Simulation summary

crystal, space group, case, method, E_vac − E_VBM [eV]
HfSr2Te4 (010) surface, Pbam, slab thickness = 6.6 Å, N12-SX, 4.6